* Zn2SiO4 in the amorphous state, reaction Zn-O + H2 → Zn-H + H-O of one molecule with one Zn-O bond, at one 3.4 Å bond picked for a low transition state, with the attacked Zn bonded to 3 O, and the leaving O to 1 Si and 1 Zn at angles of 107° and 120° to the bond, before the molecule comes: r2SCAN+rVV10 (remark: a learned potential made the glass) Bader charge of the attacked Zn 1.31 e, Bader charge of the leaving O -1.51 e
* amorphous InGaZnO4, reaction Zn-O + H2 → Zn-H + H-O of one molecule with one Zn-O bond, at one 1.97 Å bond picked for a low transition state, with the attacked Zn bonded to 4 O, and the leaving O to 2 Zn and 2 In at angles of 84°, 113° and 166° to the bond, before the molecule comes: r2SCAN+rVV10 (remark: a learned potential made the glass) Bader charge of the attacked Zn 1.29 e, Bader charge of the leaving O -1.28 e